MS2 predicts that SnCdS2 [P4/mmm] (remark: doubtful) has a mean Fermi speed of 6.638 10⁵ m/s.